At the DFT-r2SCAN level, monoclinic Ba8Ag2Ga (C2/m) shows a nearest neighbours (Ba–Ag) of 3.33 Å and a nearest neighbours (Ba–Ga) of 3.51 Å.

According to DFT-r2SCAN, hexagonal Sc3Cu4Ge2 (P-62m) has a nearest neighbours (Cu–Cu) of 2.49 Å, a nearest neighbours (Cu–Ge) of 2.53 Å and a nearest neighbours (Sc–Cu) of 2.65 Å.

According to DFT-r2SCAN, YRu2GeSi (I4mm) has a nearest neighbours (Ru–Si) of 2.35 Å, a nearest neighbours (Ru–Ge) of 2.44 Å and a nearest neighbours (Y–Ru) of 3.17 Å.

At the r2SCAN+rVV10 level, trigonal Ge2S3I2 (P-3) shows a nearest neighbours (Ge–S) of 2.22 Å and a nearest neighbours (Ge–I) of 2.50 Å.